Simulation summary

[GGA-PBEsol] yttrium monocarbide (P-6m2): DOS within ~0.2 eV of EF = 1.028 states/eV per atom, average Fermi velocity = 3.655 10⁵ m/s, relative energy vs. the Cmcm polymorph = 470.6 meV/atom
[r²SCAN] VMo3 (Fm-3m): DOS within ~0.2 eV of EF = 0.504 states/eV per atom, average Fermi velocity = 6.746 10⁵ m/s
[GGA-PBEsol] ZrNbO4 (R-3m), +2% uniaxial strain along [0001]: DOS within ~0.2 eV of EF = 1.016 states/eV per atom, E(ε) − E(0) = 1.405 meV/atom, uniaxial tensile stress (negative in compression) = 2.203 GPa
[DFT-LDA] CrVNbN3 (I4mm), on the lattice of CrTiNbN3: DOS within ~0.2 eV of EF = 0.659 states/eV per atom, spin polarization near EF = -10.64 %, maximum local spin moment = 1.730 μ_B, magnetocrystalline anisotropy energy (positive for an easy axis) = 0.017 meV/atom, magnetocrystalline anisotropy energy density (positive for an easy axis) = 0.285 MJ/m³, orbital magnetic moment of the most magnetic element = -0.035 μ_B